DFT results

1. monoclinic hafnium dioxide in P2_1/c, no. 14, W_Hf–Mg_Hf pair, charge +1, spin 1/2, about C1 symmetry, nucleus: W with 7 O at 1.80 to 2.24 Å, part of the defect, 3.7 Å from the atom with the most spin: HSE06 (remark: this charge is never the stable one) net spin on the atom (in its Voronoi cell) -0.001 electrons, net d spin on the atom (in its PAW sphere) -0.001 electrons
2. elemental silicon, Zn_Si–Te_Si pair, charge +1, spin 1/2, about Cs symmetry, nucleus: Si with 4 Si at 2.35 to 2.36 Å, 3.79 Å from the atom with the most spin, mean of 2 alike: r²SCAN on HSE06 geometries (remark: probably depends on the cell's size) net spin on the atom (in its Voronoi cell) 0.018 electrons
3. 3C-SiC in F-43m, Fe on Si's site, 3C polytype, charge 0, spin 2, about C3v symmetry, nucleus: Si with 4 C at 1.86 to 1.89 Å, 3.09 Å from the atom with the most spin, mean of 6 alike: HSE06 (remark: may be spin-contaminated) net spin on the atom (in its Voronoi cell) 0.021 electrons, net s spin on the atom (in its PAW sphere) 0.003 electrons, net p spin on the atom (in its PAW sphere) 0.005 electrons, net d spin on the atom (in its PAW sphere) 0.006 electrons
4. rutile TiO2 in P42/mnm, Rh on Ti's site, charge +1, spin 1, about Cs symmetry, nucleus: Ti with 6 O at 1.92 to 2.04 Å, 2.99 Å from the atom with the most spin, mean of 2 alike: DD-PBE0 on HSE06 geometries net spin on the atom (in its Voronoi cell) -0.007 electrons
5. β-trisilicon tetranitride in P6_3/m, no. 176, Ti_Si–P_Si pair, charge -2, spin 1/2, about C1 symmetry, nucleus: P with 3 N at 1.66 to 1.77 Å, part of the defect, 3.25 Å from the atom with the most spin: HSE06 net spin on the atom (in its Voronoi cell) 0.009 electrons, net s spin on the atom (in its PAW sphere) 0.002 electrons, net p spin on the atom (in its PAW sphere) 0.008 electrons
6. gallium(III) phosphide, H_i–V_Ga pair, charge -1, spin 1/2, about Cs symmetry, nucleus: P with 3 Ga at 2.32 to 2.34 Å, 3.67 Å from the atom with the most spin, mean of 2 alike: DD-PBE0 on HSE06 geometries net spin on the atom (in its Voronoi cell) 0.057 electrons
7. zincblende SiGe, vanadium interstitial defect, an ordered alloy, charge +1, spin 2, about Td symmetry, nucleus: Si with 4 Ge at 2.40 Å, 6.06 Å from the atom with the most spin, mean of 12 alike: HSE06 (remark: the ground state is unsure; a mean over unlike nuclei or directions) net spin on the atom (in its Voronoi cell) 0.005 electrons, net p spin on the atom (in its PAW sphere) 0.002 electrons
8. hexagonal lanthanum(III) oxide, Sr_La–F_O pair, charge +1, spin 1/2, on the O site with 6 La at a mean 2.73 Å, about C1 symmetry, nucleus: La with 7 O at 2.29 to 2.82 Å, 2.82 Å from the atom with the most spin: r²SCAN on HSE06 geometries (remark: a lower, rearranged state exists) net spin on the atom (in its Voronoi cell) -0.001 electrons
9. corundum (aluminium oxide), point defect Rh_Al, charge -2, spin 1, about C3 symmetry, nucleus: Rh with 6 O at 2.13 to 2.27 Å, part of the defect and with the most spin: HSE06 net spin on the atom (in its Voronoi cell) 1.630 electrons, net s spin on the atom (in its PAW sphere) 0.002 electrons, net p spin on the atom (in its PAW sphere) 0.004 electrons, net d spin on the atom (in its PAW sphere) 1.608 electrons, net f spin on the atom (in its PAW sphere) 0.001 electrons
10. α-quartz silicon dioxide, Li_i–C_O pair, charge 0, spin 1/2, about C1 symmetry, nucleus: Si with 3 O at 1.61 to 1.62 Å and 1 C at 1.83 Å, 1.83 Å from the atom with the most spin: PBEsol on HSE06 geometries net spin on the atom (in its Voronoi cell) 0.016 electrons
11. cubic Y2O3 in Ia-3, N on O's site next to N on O's site, charge +2, spin 1, about C2 symmetry, nucleus: Y with 4 O at 2.18 to 2.21 Å and 2 N at 2.36 Å, 2.36 Å from the atom with the most spin: r²SCAN on HSE06 geometries net spin on the atom (in its Voronoi cell) 0.068 electrons
12. diamond-cubic Ge in Fd-3m, interstitial Cr, at the measured lattice, charge +1, spin 5/2, about Td symmetry, nucleus: Ge with 4 Ge at 2.43 to 2.51 Å and 1 Cr at 2.58 Å, 2.58 Å from the atom with the most spin, mean of 4 alike: PBEsol on HSE06 geometries net spin on the atom (in its Voronoi cell) 0.074 electrons
13. hafnium zirconate in Pc, no. 7, Ta_Hf–Al_Hf pair, polar orthorhombic phase, Hf and Zr in alternate (001) planes, charge +1, spin 1/2, about C1 symmetry, nucleus: Ta with 7 O at 1.92 to 2.28 Å, part of the defect, 4.18 Å from the atom with the most spin: r²SCAN on HSE06 geometries net spin on the atom (in its Voronoi cell) 0.000 electrons
14. rutile SnO2 in P42/mnm, Zn on Sn's site next to a vacancy of O, charge +1, spin 1/2, about Cs symmetry, nucleus: Sn with 6 O at 2.02 to 2.15 Å, 2.15 Å from the atom with the most spin: DD-PBE0 on HSE06 geometries net spin on the atom (in its Voronoi cell) -0.006 electrons
15. gallium(III) nitride, In_Ga–Cd_Ga pair, charge 0, spin 1/2, about Cs symmetry, nucleus: Cd with 4 N at 2.14 to 2.25 Å, part of the defect, 2.25 Å from the atom with the most spin: HSE06 net spin on the atom (in its Voronoi cell) 0.043 electrons, net s spin on the atom (in its PAW sphere) -0.017 electrons, net p spin on the atom (in its PAW sphere) 0.022 electrons, net d spin on the atom (in its PAW sphere) 0.046 electrons, net f spin on the atom (in its PAW sphere) 0.003 electrons
16. zinc-blende InP in F-43m, Si on P's site, charge 0, spin 1/2, about Cs symmetry, nucleus: P with 4 In at 2.56 to 2.57 Å, 4.2 Å from the atom with the most spin, mean of 2 alike: HSE06 (remark: sensitive to the k-mesh) net spin on the atom (in its Voronoi cell) 0.059 electrons, net s spin on the atom (in its PAW sphere) 0.001 electrons, net p spin on the atom (in its PAW sphere) 0.034 electrons
17. aluminium nitride, V_Al–Zr_Al pair, charge +1, spin 3/2, about Cs symmetry, nucleus: Al with 4 N at 1.87 to 1.88 Å, 1.87 Å from the atom with the most spin, mean of 2 alike: DD-PBE0 on HSE06 geometries (remark: the ground state is unsure) net spin on the atom (in its Voronoi cell) 0.001 electrons
18. HfSiO4 in I41/amd, Si on Hf's site next to Si on Hf's site, charge +1, spin 1/2, about C1 symmetry, nucleus: Hf with 8 O at 1.98 to 2.35 Å, 2.35 Å from the atom with the most spin: DD-PBE0 on HSE06 geometries net spin on the atom (in its Voronoi cell) -0.008 electrons
19. monoclinic zirconium oxide in P2_1/c, no. 14, N_O–F_O pair, charge -1, spin 1/2, on the O site with 4 Zr at a mean 2.21 Å and the O site with 3 Zr at a mean 2.09 Å, about C1 symmetry, nucleus: Zr with 7 O at 2.05 to 2.30 Å, 3.3 Å from the atom with the most spin: r²SCAN on HSE06 geometries net spin on the atom (in its Voronoi cell) 0.066 electrons
20. zinc-blende GaAs in F-43m, O on As's site next to Si on As's site, charge -1, spin 1/2, about C1 symmetry, nucleus: Ga with 4 As at 2.44 to 2.46 Å, 4.03 Å from the atom with the most spin: r²SCAN on HSE06 geometries (remark: this charge is never the stable one) net spin on the atom (in its Voronoi cell) 0.026 electrons